Simulation summary

BiCu₃S₄ (Pmn2₁)
functional: HSE06
computed band gap: 0.00 eV

ordered Ga₀.₂₅Al₀.₇₅P₀.₅Sb₀.₅ (Cm)
functional: PET-OMat-S (machine-learned potential)
transverse speed of sound in a polycrystal: 2.948 km/s
elastic Debye temperature: 333.0 K

Nb₃Ti₃GeSi₂ (P6̄2m), (101̄0) face, 5.9 Å film
functional: HSE06
density of states within about 0.2 eV of the Fermi level: 0.889 states/eV per atom

AlFe₂Si (Pm3̄m), Fe_Al[0] defect (8-fold site), 32-atom cell
functional: TM
density of states within about 0.4 eV of the Fermi level: 0.762 states/eV per atom
spin polarisation near the Fermi level: 1.48 %
net spin moment of the cell: 2.566 μB
largest spin moment on one atom: 2.209 μB